Calculated properties

| Crystal | Space group | System | Functional | Remark | ¹⁴N HFC principal value A<sub>ii</sub> (lowest in magnitude) [MHz] | Intermediate-magnitude principal value of the ¹⁴N hyperfine tensor [MHz] | Largest-magnitude principal value of the ¹⁴N hyperfine tensor [MHz] | Part of the ¹⁴N hyperfine constant a<sub>iso</sub> due to core-electron spin polarization [MHz] |
|---|---|---|---|---|---|---|---|---|
| polar orthorhombic HfO<sub>2</sub> | Pca2<sub>1</sub> | N<sub>O</sub>–F<sub>O</sub>, charge +1, spin 1/2, on the O site with 3 Hf at a mean 2.10 Å and the O site with 3 Hf at a mean 2.10 Å, about C1 symmetry, nucleus: N with 3 Hf at 2.10 to 2.20 Å, part of the defect and with the most spin | HSE | the electron may be partly the host's own | -17.2 | -18.0 | 94.3 | -37.8 |
| 2H-AlN | - | Pt<sub>Al</sub> center, charge -2, spin 1/2, about C1 symmetry, nucleus: N with 3 Al at 1.81 to 1.85 Å and 1 Pt at 2.17 Å, 2.17 Å from the atom with the most spin | HSE | - | 7.57 | 7.77 | 22.9 | -4.69 |
| hexagonal BN | - | N<sub>B</sub>–Al<sub>B</sub>, at the measured lattice, charge -1, spin 1/2, about C1 symmetry, nucleus: N with 2 B at 1.41 Å and 1 Al at 1.80 Å, 3.4 Å from the atom with the most spin | HSE | this charge is never the stable one; a lower, rearranged state exists | 8.65 | 8.75 | 16.4 | -2.20 |
| hexagonal La2O3 | P-3m1 | N on O's site next to N on O's site, charge +1, spin 1/2, on the O site with 6 La at a mean 2.73 Å and the O site with 4 La at a mean 2.39 Å, about Cs symmetry, nucleus: N with 1 N at 1.36 Å and 3 La at 2.34 to 2.50 Å, part of the defect, 1.36 Å from the atom with the most spin | HSE | this charge is never the stable one | -8.81 | -10.3 | 46.2 | -18.5 |